Calculated properties

interface of NaTaO<sub>3</sub> with SrHfO<sub>3</sub>, pseudomorphic on KTaO<sub>3</sub>(001) by a dielectric-dependent hybrid + spin-orbit coupling (remark: this method failed a lab check: barrier for electrons) => conduction-band edge of SrHfO<sub>3</sub> above that of NaTaO<sub>3</sub> 2.01 eV
In0.1875Al0.125Ga0.6875As0.5P0.5/In0.1875Ga0.8125As0.8125P0.1875 on GaAs(001) by HSE06 + spin-orbit coupling => conduction-band edge of In<sub>0.1875</sub>Ga<sub>0.8125</sub>As<sub>0.8125</sub>P<sub>0.1875</sub> above that of In<sub>0.1875</sub>Al<sub>0.125</sub>Ga<sub>0.6875</sub>As<sub>0.5</sub>P<sub>0.5</sub> -0.308 eV, valence-band edge of In<sub>0.1875</sub>Al<sub>0.125</sub>Ga<sub>0.6875</sub>As<sub>0.5</sub>P<sub>0.5</sub> above that of In<sub>0.1875</sub>Ga<sub>0.8125</sub>As<sub>0.8125</sub>P<sub>0.1875</sub> -0.238 eV, theoretical band gap E<sub>g</sub> of In<sub>0.1875</sub>Al<sub>0.125</sub>Ga<sub>0.6875</sub>As<sub>0.5</sub>P<sub>0.5</sub> 1.78 eV, theoretical band gap E<sub>g</sub> of In<sub>0.1875</sub>Ga<sub>0.8125</sub>As<sub>0.8125</sub>P<sub>0.1875</sub> 1.23 eV